{"compound": "hexagonal La₂O₃", "system": "Al-H pair (Al_{La}–Hᵢ), charge -1, Cs symmetry, local vibrational mode: the 3rd highest of 7", "method": "r²SCAN", "proportion of the vibrational mode's kinetic energy localised on the hydrogen of the defect": 0.83, "fraction of the mode's kinetic energy on one O atom 1.78 Å from the defect Al atom": 0.06, "proportion of the vibrational mode's kinetic energy localised on the aluminum of the defect": 0.02, "angle of the mode eigenvector to the crystallographic c axis at the defect's hydrogen atom [°]": 21}
{"compound": "As substituting for Se in free-standing monolayer 1T-HfSe₂", "method": "HSE06", "remark": "depends on the cell's size; not checked against measurements", "charge-neutral formation energy, solid As and solid Se references [eV]": 2.62}
{"compound": "gaseous TeCl(OSiMe3)", "system": "name: chloro(trimethylsiloxo)tellurium", "method": "G0W0@ωB97X-D3(BJ)//ωB97X-D3(BJ)", "EB of occupied level 1 (numbered from the HOMO, degenerate levels grouped) [eV]": 8.2}
{"compound": "Co", "space_group": "Fm-3m, #225", "system": "atomic C_ads on the (111) face, unreconstructed, with the B step (close-packed, with a triangular microfacet), on the vicinal (332) surface with terraces 11.3 Å wide, one C per 7.3 Å of step, with C at the step, bonded to 1 Co of the terrace, 1 Co of the step's edge and 2 Co of the step's foot", "method": "r²SCAN+rVV10 on rescaled PBEsol geometries", "remark": "not checked against measurements; a single point with large forces left, so relaxing it would change the energy", "ΔE vs. lowest-energy terrace site [eV]": -0.44}
{"compound": "Ar-doped Σ9 (114)[1-10] symmetric tilt grain boundary in bcc Mo", "system": "most stable interstitial site, one solute atom per 0.84 nm²", "method": "r²SCAN", "remark": "this method missed its lab check", "segregation energy relative to a substitutional site in bulk Mo (negative = favorable segregation) [eV]": -1.49}
{"compound": "gaseous BCpMe", "system": "name: (cyclopentadienyl)(methyl)boron", "method": "ωB97M-V//ωB97X-D3(BJ)", "remark": "not checked against measurements", "IE_ad [eV]": 4.41}
{"compound": "amorphous In-Ga-Zn oxide (In:Ga:Zn = 2:3:1)", "system": "O atom (bonded to 2 In and 1 Ga; 3.02 Å from the defect) at an O vacancy holding one H (charge -1; as H on metal; the missing O was bonded to 1 In, 1 Ga and 1 Zn; nearest metals In at 1.8 Å, Zn at 2.1 Å, Ga at 2.3 Å, In at 3.2 Å and In at 3.3 Å)", "method": "LAK on r²SCAN geometries", "remark": "such values missed their lab check; a learned potential made the glass; it may ionize in a larger cell; metals trap two of the electrons, and in HSE06 such forms are almost never as stable as charge +1; includes a lasting rearrangement of the glass", "¹⁷O quadrupole coupling constant (C_Q) [MHz]": 3.29}
{"compound": "a-WO₃", "system": "reaction W-O + HCl → W-Cl + H-O of one molecule with one W-O bond, at one 1.93 Å bond picked as typical, with the attacked W bonded to 6 O, and the leaving O to 2 W at an angle of 109° to the bond, with the molecule beside it, before it reacts", "method": "r²SCAN+rVV10", "remark": "a learned potential made the glass; its cells are open ones, with large voids", "d(W–O) between the attacked and leaving atoms [Å]": 1.93, "distance of the molecule's chlorine atom from the attacked tungsten atom [Å]": 4.34, "distance between the Cl of the molecule and the transferred H [Å]": 1.29, "O···H distance (leaving atom to transferred atom) [Å]": 3.01}
{"compound": "wurtzite ZnO", "space_group": "P63mc", "system": "Ag on Zn's site next to a vacancy of O, in its lowest form at each charge", "method": "r²SCAN", "remark": "not checked against measurements", "relaxation volume ΔV_rel of the -1 charge state, Fermi energy at the valence band edge [Å3]": -4.4, "ΔV_rel (q = -1, EF = EC) [Å3]": -6.1, "dΔE_f/dε for (001) in-plane biaxial strain (positive in tension), q = -1, εF = 0 at the VBM [meV/%]": 64, "strain derivative of the defect formation energy for uniaxial stress along [100] (tensile strain positive), charge state -1, EF at the VBM, minimum over defect orientations [meV/%]": 17, "maximum strain derivative of the defect formation energy over orientations, uniaxial tension along [100], charge state -1, Fermi level at the VBM [meV/%]": 17}
{"compound": "CHC on Ni/Si-terminated NiSi(111) in the presence of preadsorbed oxygen (13.0 × 10¹⁴ atoms/cm²)", "system": "1.16 nm² cell", "method": "rev-vdW-DF2", "remark": "the surface itself rearranges; the layer rearranges into a lower form than its reference; the layer has a lower arrangement that the search missed; may include a further rebuilding of the surface", "net adsorbate charge (Bader partitioning of the electron density) [e]": -2.27, "adsorption-induced work function shift Δφ [eV]": -0.05, "highest adsorbate normal-mode frequency (harmonic approximation) [1/cm]": 2826}
{"compound": "SiMe3(NMe2) adsorbed on bare TaC(100)", "system": "coverage 0.78 per nm², intact", "method": "rev-vdW-DF2", "d_min(N_ads-Ta_surf) [Å]": 2.59}
{"compound": "Mo₂C", "space_group": "Pbcn, #60", "system": "Hf diffusion by exchange with a vacancy, on Mo's site, paired with a vacancy of Mo, axes a < c < b", "method": "optB86b-vdW on r²SCAN geometries", "remark": "not checked against measurements", "binding energy of the solute–vacancy pair (positive values mean binding) [eV]": 0.04}
{"compound": "monoclinic HfO2", "space_group": "P21/c", "system": "S on O's site next to Zr on Hf's site, in its lowest form at each charge", "method": "DD-r²SCAN", "remark": "not checked against measurements", "relaxation volume ΔV_rel of the +2 charge state, Fermi energy at the valence band edge [Å3]": 6.4, "ΔV_rel (q = +2, EF = EC) [Å3]": 8.9, "dΔE_f/dε for (001) in-plane biaxial strain (positive in tension), q = +2, εF = 0 at the VBM [meV/%]": -215, "first derivative of the defect formation energy with respect to tensile strain, [100] uniaxial stress, q = +2, Fermi level pinned at the top of the valence band [meV/%]": -2}
{"compound": "pre-reaction complex of the gas-phase protolysis Al(OH)₂F + H₂O → Al(OH)₃ + HF", "system": "singlet", "method": "r²SCAN-D4//ωB97X-D3(BJ)", "remark": "not checked against measurements", "298 K enthalpy referenced to the isolated reactants [kJ mol⁻¹]": -102.8}
{"compound": "reaction Ir(acac)(CO)2* → Ir(acac)(CO)* + CO* on Ir(211) precovered with 7.7 CO per nm²", "system": "1.82 nm² cell, acac: acetylacetonate", "method": "harmonic transition-state theory on rev-vdW-DF2", "remark": "this method missed its lab check on clean surfaces' barriers; may be too fast, as any rise to the separated fragments isn't counted", "base-10 logarithm of the reaction probability per incident gas molecule at 300 °C, if not blocked by the layer": 0.0}
{"compound": "cubic Dy₂O₃", "system": "Fe interstitial defect (Feᵢ), with the pure elements as reservoirs", "method": "rev-vdW-DF2 with HSE06 band edges", "remark": "a lower state may be missing; the guest's 4f shell is frozen; not checked against measurements", "defect formation enthalpy with the Fermi energy at midgap [eV]": 2.80, "equilibrium charge state for a mid-gap Fermi level [e]": 1}
{"compound": "Pt(111) surface with a 1/4 ML (2×2) oxygen overlayer in fcc hollow sites", "system": "C atom (in C9H9O3Ru; bonded to 2 H, C and Ru; C-C 1.44 Å, C-Ru 2.21 Å) of the adsorbed product of the step Ru(dmbd)(CO)3 → C9H9O3Ru* + H* (Ru(dmbd)(CO)3 dissociates at a C-H bond of one of the diene's methyls; dmbd = 2,3-dimethylbutadiene), coverage 0.94 per nm²", "method": "PBEsol ΔSCF on r²SCAN+rVV10 geometries", "remark": "its lab check passed, but had no case like this; the program warned about the relaxation's electronic state; the product may have lower forms", "C 1s core-level binding energy relative to EF (calibrated against one experimental peak) [eV]": 283.32}
{"compound": "amorphous Ti₃₈B₂₅N₃₇ with one Ti atom replaced by P", "system": "mean over sites", "method": "r²SCAN", "remark": "not checked against measurements; a learned potential made the glass; some hops don't start from their lowest state; sites were chosen for an easy hop of the host's atom", "migration barrier into a neighboring Ti vacancy [eV]": 1.24}
{"compound": "gaseous ZnH(OSiMe3)", "system": "name: hydrido(trimethylsiloxo)zinc", "method": "binary-encounter-Bethe (BEB) theory on G0W0 levels//ωB97X-D3(BJ)", "remark": "not checked against measurements", "electron-impact TICS at 12 eV [Å²]": 0.424, "electron-impact TICS at 15 eV [Å²]": 2.22, "electron-impact TICS at 20 eV [Å²]": 6.22, "electron-impact TICS at 30 eV [Å²]": 11.9, "electron-impact TICS at 50 eV [Å²]": 16.6, "electron-impact TICS at 70 eV [Å²]": 17.7}
{"compound": "the reaction WCl* → W* + Cl* on Si-terminated tetragonal WSi2(112) precovered with 14.5 O per nm²", "system": "1.24 nm² cell", "method": "RPBE//rev-vdW-DF2", "remark": "the surface itself rearranges; the layer rearranges into a higher form than its reference, and a lower one may exist; the layer has a lower arrangement that the search missed; the barrier may be too high, as the path starts above the reactants' lowest state; may include a further rebuilding of the surface; no saddle, and the path may rise further", "peak energy of the proposed reaction pathway with respect to the adsorbed reactant [eV]": 1.21}
{"compound": "α-Al₂O₃", "system": "C-Mg pair (C_{Al}–Mg_{Al}), charge +1, spin 1/2, about C1 symmetry, nucleus: C with 3 O at 1.29 to 1.30 Å, part of the defect, 2.85 Å from the atom with the most spin", "method": "HSE06", "principal ¹³C hyperfine coupling constant of smallest magnitude [MHz]": -0.86, "principal ¹³C hyperfine coupling constant of intermediate magnitude [MHz]": -0.93, "¹³C hyperfine principal value Azz (largest in magnitude) [MHz]": 1.61, "core-polarization contribution to the ¹³C isotropic hyperfine coupling constant [MHz]": -0.07}
{"compound": "3C-SiC", "space_group": "F-43m", "system": "Sc on Si's site, net spin 1 μB at charge 0 and 0 μB at charge -1", "method": "r²SCAN", "remark": "such energies were too low in their lab check", "vertical photoluminescence energy for electron capture at charge 0 [eV]": 1.03, "vertical optical transition energy for hole ionization at q = 0 [eV]": 0.69}
{"compound": "C interstitial near the SiO₂/4H-SiC(11-20) interface", "system": "0.7 Å into the amorphous SiO2 from interface 2, bonded to 1 C + 1 O at charge +2, bonded to 1 O + 2 Si at charge -2", "method": "HSE06", "remark": "one site in one model", "net spin moment of the cell at charge -1 [Bohr magnetons]": 1, "closest-neighbor bond length of the C atom, to O, charge state -1 [Å]": 1.339, "net atomic charge on the C atom from IAO population analysis, charge state -1 [e]": -0.14, "Hirshfeld spin on the main spin-bearing atom, C, q = -1 [Bohr magnetons]": 0.47}
{"compound": "amorphous SiO₂ with 4.1 OH/nm²", "system": "band of the O-H stretch of weakly hydrogen-bonded OH bonded to Si (one mode per cell) at the reacting site after the step O-H* + O-Ru(EtCp)* → (O)2Ru* + EtCpH (earlier: Ru(EtCp)(dmpd) binds at O-H and loses dmpd as Hdmpd; dmpd = 2,4-dimethylpentadienyl), 1.5 nm² cell", "method": "rev-vdW-DF2", "remark": "such values missed their lab check in r2SCAN+rVV10; one small patch, and a learned potential made the glass; the product may have lower forms", "harmonic vibrational frequency [1/cm]": 3646}
{"compound": "tetragonal (P42/nmc) ZrO2 with Ce on 12.5% of the cation sites", "system": "clamped to the polar phase's (111) plane at -2% biaxial strain, in its own lowest orientation, one quasi-random Zr28Ce4O64 cell", "method": "PBEsol", "remark": "the same calculation in r2SCAN+rVV10 missed its lab check", "relative energy with respect to the ferroelectric Pca2_1 film [meV per formula unit]": -12.3}
{"compound": "Al", "space_group": "Fm-3m, #225", "system": "Ir diffusion by exchange with a vacancy, on Al's site, paired with a vacancy of Al", "method": "RPBE on r²SCAN geometries", "remark": "not checked against measurements", "barrier to long-range 3D migration [eV]": 1.44, "E_saddle,max (solute hops) − E_min (solute–vacancy pair) [eV]": 1.44, "binding energy of the solute–vacancy pair (positive values mean binding) [eV]": 0.03}
{"compound": "bulk BP (F-43m) in which Sn substitutes for 6.25% of the B (N_Sn = 2.7×10²¹ cm⁻³)", "system": "periodic array of neutral dopants, at the undoped r2SCAN lattice, no spin-orbit coupling", "method": "r²SCAN", "remark": "not checked against measurements", "number of free electrons per dopant atom": 1}
{"compound": "cubic ZnS", "system": "Ta interstitial defect (Taᵢ)", "method": "DD-RSH-CAM", "remark": "a lower state may be missing; this method missed its lab check on levels", "full width at half maximum of the emission band at room temperature for hole capture at charge +1 [eV]": 0.41}
{"compound": "gas-phase ion-pair formation e⁻ + ZnCl2(NCMe) → ZnCl2⁻ + MeCN⁺ + e⁻", "system": "NCMe: acetonitrile", "method": "CCSD(T)//ωB97X-D3(BJ)", "remark": "not checked against measurements", "thermochemical threshold at 0 K [eV]": 11.78}
{"compound": "Cl occupying the oxygen site in a-InGaZnO₄", "system": "at an O site originally bonded to Ga at 1.82 Å, In at 2.10 Å, In at 2.11 Å", "method": "HSE06", "remark": "a learned potential made the glass; not checked against measurements; one site in one model", "Fermi level, counted upwards from the conduction band minimum, at which the ion takes two electrons and parts into a neutral O vacancy and a distant ion (charge +1) [eV]": 0.76}
{"compound": "amorphous InGaZnO_x (In/Ga/Zn molar ratio 2/1/3)", "system": "O atom (bonded to 1 In, 1 Ga and 2 Zn; 3.03 Å from the defect) at an O vacancy with one H 3.7 Å away (charge +1; as H on metal; the missing O was bonded to 3 In and 2 Zn; the metals nearest to the vacant site are Zn at 2.2 Å, In at 2.2 Å, In at 2.3 Å, In at 2.5 Å and Zn at 2.5 Å)", "method": "LAK on r²SCAN geometries", "remark": "such values missed their lab check; a learned potential made the glass", "¹⁷O quadrupole coupling constant (C_Q) [MHz]": 4.49}
{"compound": "extra iridium atom in organosilicate glass (SiCOH) with one methyl group per three Si", "system": "charge +1, mean over cells' lowest sites", "method": "r²SCAN", "remark": "this method missed its lab check; the glass is a bond-switching model", "distance between Ir and the closest atom [Å]": 1.54}